First-principles data

Formula	Space group	Method	Resistivity times mean free path along worst axis [×10⁻¹⁶ Ω m²]
Nb2Pd9Ga	P4/mmm	r2SCAN	24.9
tetragonal LaMnFeGe2	I-4m2	r2SCAN	124